Calculated properties

formula & system & functional & Hirshfeld charge of the reacting N atom (at the transition state) [e] \\
\hline
α-cristobalite SiO$_2$(101) at a hydroxyl coverage of 4.9 nm⁻² (one OH per silanol Si) & reaction O-Zr(C5H5)(NMe2)2* + H2 → O-ZrH(C5H5)(NMe2)* + HNMe2 (co-reactant's ligand exchange; following O-H* + ZrCp(NMe2)3 → O-Zr(C5H5)(NMe2)2* + HNMe2; the grafted Zr is bonded to one O of the surface), 1.63 nm² supercell & r2SCAN+rVV10 & -0.20 \\